C14H4Te12 in P-1, #2; rVV10; average volume per atom 20.9 Å3/atom
HfSe2 in Pa-3; HSE06+D3(BJ); average volume per atom 22.7 Å3/atom
Ag2K2Rb2AsP in P1, #1; MACE-MPA-0 (machine-learned potential); average volume per atom 31.1 Å3/atom
Pb2BiNbO6 in C2/m; OFR2; average volume per atom 14.9 Å3/atom